{"formula": "monoclinic HfO2", "sg": "P21/c", "case": "interstitial Mo, charge -3, spin 1/2, about C1 symmetry, nucleus: O with 3 Hf at 2.01 to 2.14 Å, 3.1 Å from the atom with the most spin", "xc": "r2SCAN on HSE06 geometries", "remark": "this charge is never the stable one; in a test radical the isotropic part was over 25% off the all-electron value", "isotropic ¹⁷O HFCC [MHz]": -20.9, "¹⁷O axial hyperfine parameter b with A∥ = a + 2b [MHz]": -5.85}
{"formula": "fluorite-type PtAl2", "sg": "Fm-3m", "xc": "RPBE + Boltzmann transport with electron-phonon scattering", "remark": "the same calculation in r2SCAN missed its lab check", "phonon-limited electrical resistivity at 295 K [μΩ·cm]": 7.21, "carrier mean free path of the electrons at 295 K, as the ρλ product over the electron-phonon resistivity [nm]": 11.6}
{"formula": "InGaZnO4 quenched into the amorphous state at 270 K ps⁻¹", "case": "O atom (bonded to 1 Ga and 2 Zn at 1.80 to 1.97 Å), undefected host, quenched structure no. 8", "xc": "r2SCAN with semicore states", "remark": "such values missed their lab check; a learned potential made the glass", "oxygen-17 quadrupolar coupling C_Q [MHz]": 4.54}
{"formula": "a-Si3N4 with 4.3 NH2/nm² and 4.3 NH/nm²", "case": "reaction [C5H7O2]* + Hf(NMe2)4 → NMe2* + [C5H7O2]Hf(NMe2)3 (Hf(NMe2)4 = tetrakis(dimethylamido)hafnium) at a full inhibitor layer of acetylacetone (enol) (bound by Hacac + NH2* → C5H7O2* + NH3; 3.4 per nm²), less one molecule per cell,, A = 1.16 nm², P = 10 Pa", "xc": "transition-state theory on optB88-vdW//r2SCAN+rVV10", "remark": "not checked against measurements; from a constrained structure, not a true saddle; its edge-sharing tetrahedra may be unusually reactive; one patch of a glass that a learned potential made; the slab has a lower form; with estimated vibrations", "log10(k/s⁻¹) from the adsorbed state at 250 °C": -25.8}
{"formula": "4H-SiC", "sg": "P63mc", "case": "interstitial C next to interstitial C, 4H polytype, charge +2, on the C site with 4 Si at 1.88 to 1.90 Å and the C site with 4 Si at 1.89 Å, atom: C with 2 C at 1.29 to 1.41 Å and 2 Si at 1.89 to 1.98 Å, part of the defect", "xc": "r2SCAN ΔSCF", "remark": "such values missed their lab check; less sure, as charge may have moved towards the hole", "C 1s binding energy minus its site-averaged value in the defect-free lattice [eV]": 2.57, "ΔEB(C 1s) due to final-state effects (vs. site-averaged C in the pristine host) [eV]": -0.21}
{"formula": "reaction [Cd(H2O)7]²⁺ + H2PO4⁻ ⇌ [Cd(H2PO4)(H2O)5]⁺ + 2 H2O in aqueous solution", "case": "ligand, in any protonation state: phosphate", "xc": "PBE0-D3(BJ)/SMD//B3LYP-D4 with 12 explicit outer waters", "remark": "the same calculation in ωB97M-V/SMD missed its lab check; the method's mean absolute error on like measurements is 2.2 log units", "log10 of the association constant at 25 °C": 5.1}
{"formula": "non-crystalline Al2O3 with 7.2 F atoms per square nanometre", "case": "reaction Al* + 3 F* + 2 HI(g) → Al vacancy + AlFI2(g) + 2 HF(g) at a top Al atom (originally bonded to 2 O and 2 F), simulation cell with a 1.11 nm² cross-section parallel to the surface", "xc": "RPBE//r2SCAN+rVV10", "remark": "r2SCAN+rVV10 missed its lab check on which materials etch; one patch of a glass that a learned potential made; the surface is metastable, as it has a lower form", "overall reaction energy per removed atom [eV]": 2.31}
{"formula": "Σ27 (115)[1-10] symmetric tilt grain boundary in bcc Mo", "xc": "PBEsol + Landauer transport", "remark": "the same calculation in r2SCAN missed its lab check", "area-specific resistance [fΩ m²]": 0.783, "mean reflection coefficient for electrons [%]": 49.9, "Landauer conductance divided by cross-sectional area [×10¹⁵ S/m²]": 0.6374}
{"formula": "clean (0001) surface of ruthenium", "case": "reaction Hf(OtBu)4 → Hf(OtBu)3* + OtBu* (Hf(OtBu)4 = tetrakis(tert-butoxo)hafnium) at a full inhibitor layer of pyridine (bound by pyridine → pyridine*; 2.5 per nm²), cell footprint 1.57 nm²", "xc": "r2SCAN+rVV10", "remark": "not checked against measurements; the inhibitors move aside, over an unknown barrier", "apparent barrier (transition state vs. separated reactants) [eV]": 0.71, "energy barrier with respect to the adsorbed state [eV]": 1.94, "change in transition-state energy due to the inhibitor (inhibited − uninhibited, most favorable site on each) [eV]": 3.15, "ΔEr for forming the adsorbed products from the non-interacting reactants [eV]": -0.04}
{"formula": "TiN", "sg": "Fm-3m", "case": "randomly placed H atoms on N sites, 12.0 per 100 lattice sites, or 24% of the N sites, atoms at rest, averaged over directions", "xc": "PBEsol + Kubo-Greenwood", "remark": "not checked against measurements", "residual resistivity ρ0 [μΩ·cm]": 142, "ρ_res/c (c = defect concentration) [μΩ cm per % of sites]": 12}
{"formula": "product complex of the gas-phase ligand exchange Mo(CH2CHCH2)Cp(CO)2 + SiH2Cl2 → MoCpCl(CO)2 + SiH2ClCH2CHCH2", "case": "S = 0", "xc": "ωB97M-V//ωB97X-D3(BJ)", "remark": "not checked against measurements", "enthalpy relative to the separated reactants at 298 K [kJ/mol]": 11.4}
{"formula": "α-quartz SiO2(0001) slab with 7.0 HCl adsorbed per nm² of its initially bare, Si–O–Si-bridged face", "case": "reaction HCl(g) → HCl(surface, split or whole), simulation cell with a 1.44 nm² cross-section parallel to the surface", "xc": "HSE06//r2SCAN+rVV10", "remark": "not checked against measurements; a rebuilt layer, which a real surface needn't reach", "mean energy change of the reaction on going from zero to this coverage [eV]": -0.40, "mean energy of reaction for raising the coverage from 4.9 per nm² to this value [eV]": -0.07}
{"formula": "Si(110) slab with one H adsorbed on each Si atom of the top layer", "case": "reaction Si-H* + SiHCl3 → Si-SiCl3* + H2, cell footprint 1.25 nm²", "xc": "rev-vdW-DF2//r2SCAN+rVV10", "remark": "not checked against measurements", "ΔEr for forming the adsorbed products from the non-interacting reactants [eV]": -0.15, "overall energy change of reaction from isolated reactants to isolated products [eV]": -0.10, "desorption energy E_des of the gas-phase product [eV]": 0.06}
{"formula": "the gas-phase reaction CH3CHCCCH2 → CH2CCCH + CH3", "xc": "ωB97M-V//PBE0-D3(BJ)", "remark": "not checked against measurements", "ΔH_rxn at 298 K [kJ/mol]": 352.4}
{"formula": "reaction Rh(acac)(cod)* → Rh(cyclo[CH2CH2CHCHCH2CHCHCH])(acac)* + H* on Rh(111) precovered with 5.1 H per nm²", "case": "1.57 nm² cell, acac: acetylacetonate, cod: 1,5-cyclooctadiene", "xc": "RPBE//rev-vdW-DF2", "remark": "it binds differently on the clean surface", "ΔETS relative to the clean surface (gas-phase reference for both) [eV]": 0.28}
{"formula": "the reaction TiCpCl3(g) + 3 AlH3(N(CH3)3)(g) → TiAl(s) + AlCp(g) + AlCl3(g) + 3 N(CH3)3(g) + 9/2 H2(g)", "xc": "RPBE//rev-vdW-DF2", "remark": "this method missed its lab check, putting depositions too far uphill", "electronic energy of reaction [eV]": 0.82, "free energy change of the reaction at 200 °C, 1 bar of each gas [eV]": -2.69, "free energy change of the reaction at 300 °C, 1 bar of each gas [eV]": -3.37, "free energy change of the reaction at 400 °C, 1 bar of each gas [eV]": -4.04}